First-principles data

compound	space group	measured	method	remark	result
Ca3BSbO3	P6_3/mmc, no. 194	-	SCAN+rVV10	-	direction-averaged hole mass m_h (harmonic mean) 0.650 m_e
CsRbPdH4 (cesium rubidium palladium hydride)	P-4n2, no. 118	-	r²SCAN	doubtful	direction-averaged hole mass m_h (harmonic mean) 8.813 m_e
MgLa2SiO6	C2/m, no. 12	-	r²SCAN	-	direction-averaged hole mass m_h (harmonic mean) 1.718 m_e
SnSb4Te7	P-3m1, no. 164	-	r2SCAN+rVV10	doubtful: the gap is so narrow that the bands may be inverted	direction-averaged hole mass m_h (harmonic mean) 0.069 m_e
MgAl2GeN4	Pm, no. 6	-	r²SCAN	-	direction-averaged hole mass m_h (harmonic mean) 1.166 m_e
Sc3InO4Cl2Br2	Fmm2	-	SCAN+rVV10	doubtful	direction-averaged hole mass m_h (harmonic mean) 1.641 m_e
Ra4SbP3H4	R3m	-	r2SCAN+rVV10	-	direction-averaged hole mass m_h (harmonic mean) 0.322 m_e
LuAlB2O6	R-3	-	r2SCAN+D3(BJ)-ATM	doubtful	direction-averaged hole mass m_h (harmonic mean) 2.289 m_e
Na2TiWN4 (sodium titanium tungsten nitride)	I-4, no. 82	-	r²SCAN	doubtful	direction-averaged hole mass m_h (harmonic mean) 1.599 m_e
Cu3VSSe3	R3m	-	r²SCAN	-	direction-averaged hole mass m_h (harmonic mean) 0.597 m_e
Cs2CaMgAs2	P-4m2	-	PBEsol	doubtful	direction-averaged hole mass m_h (harmonic mean) 1.635 m_e
SrAl4S7	C2/c	-	PBEsol	doubtful	direction-averaged hole mass m_h (harmonic mean) 0.938 m_e
BaMg2SbBi	P3m1, no. 156	-	MS-B86bl	-	direction-averaged hole mass m_h (harmonic mean) 0.187 m_e
Cs3LaLu2S6 (cesium lanthanum lutetium sulfide)	Cm, no. 8	-	GAM	doubtful	direction-averaged hole mass m_h (harmonic mean) 0.864 m_e
Mg2CdZnSe4	R3m	-	PBEsol	doubtful: the gap is so narrow that the bands may be inverted	direction-averaged hole mass m_h (harmonic mean) 0.545 m_e
Li4HF3	Pm-3m, no. 221	-	r2SCAN+D4	-	direction-averaged hole mass m_h (harmonic mean) 2.096 m_e
MgZnGa4O8	F-43m	-	r²SCAN	doubtful	direction-averaged hole mass m_h (harmonic mean) 2.424 m_e
Sr2CaMgO4 (strontium calcium magnesium oxide)	I-4m2, no. 119	-	LDA	-	direction-averaged hole mass m_h (harmonic mean) 1.068 m_e
ordered AlP0.4Sb0.4As0.2	P1, no. 1	-	r²SCAN	-	direction-averaged hole mass m_h (harmonic mean) 0.348 m_e; maximum phonon frequency at Γ (simulation cell) 411.4 1/cm; excess enthalpy over a mechanical mixture of C2 Al5P2As3 and C2 Al5P2Sb3 9.715 meV per atom
K4AgCl5 (potassium silver chloride)	R-3m, no. 166	-	r²SCAN	-	direction-averaged hole mass m_h (harmonic mean) 2.488 m_e
NaSr2InI5Br	P1, no. 1	-	PBEsol	-	direction-averaged hole mass m_h (harmonic mean) 3.536 m_e; VRH shear modulus G 4.15 GPa; Hill Young's modulus E_H 11.47 GPa; maximum phonon frequency at Γ (simulation cell) 143.0 1/cm; excess enthalpy over a mechanical mixture of R3 NaSr2InBr6 and R3 NaSr2InI6 0.863 meV per atom; ν (Hill average) 0.381
Hg4CdS5	I-4m2	-	MN15-L	-	direction-averaged hole mass m_h (harmonic mean) 0.120 m_e
LaPO4	I41/a	LaPO4 (monazite, P21/c): shear modulus 53 GPa, Young's modulus 133 GPa	PBEsol	-	direction-averaged hole mass m_h (harmonic mean) 2.660 m_e; VRH shear modulus G 43.82 GPa; Hill Young's modulus E_H 119.7 GPa; single-crystal elastic constant C11 227.0 GPa; single-crystal elastic constant C12 119.8 GPa; single-crystal elastic constant C13 110.2 GPa
HfSn2GeO8	Pmmm, no. 47	-	r2SCAN+rVV10	-	direction-averaged hole mass m_h (harmonic mean) 1.780 m_e
Rb2H2Te	C2/c	-	r²SCAN	doubtful	direction-averaged hole mass m_h (harmonic mean) 3.196 m_e
ordered In1.5Al0.5S3	Cm, no. 8	-	r2SCAN+D4	-	direction-averaged hole mass m_h (harmonic mean) 0.881 m_e
In2GaAlSb3P	Cm	-	r2SCAN+D3(BJ)	doubtful: the gap is so narrow that the bands may be inverted	direction-averaged hole mass m_h (harmonic mean) 0.091 m_e
Sr4CaO5	I4/m	-	r²SCAN	-	direction-averaged hole mass m_h (harmonic mean) 0.906 m_e
CaCd3F4Cl4	Pm, no. 6	-	rVV10	doubtful	direction-averaged hole mass m_h (harmonic mean) 1.881 m_e
InGeSbI6	P312, no. 149	-	r2SCAN+SOC	-	direction-averaged hole mass m_h (harmonic mean) 0.294 m_e
LiTiNO	Pmmn, no. 59	-	SCAN	doubtful	direction-averaged hole mass m_h (harmonic mean) 0.363 m_e
K2CdThS4 (potassium cadmium thorium sulfide)	P2/m, no. 10	-	PBEsol	-	direction-averaged hole mass m_h (harmonic mean) 0.775 m_e; VRH shear modulus G 19.20 GPa; Hill Young's modulus E_H 50.03 GPa; maximum phonon frequency at Γ (simulation cell) 292.6 1/cm; ν (Hill average) 0.303; longitudinal wave velocity of the polycrystalline aggregate 3.910 km s⁻¹